Task: estimate the r²SCAN result for CrOs2Rh2 (space group R-3m).
Answer: energy of formation 0.0 eV/atom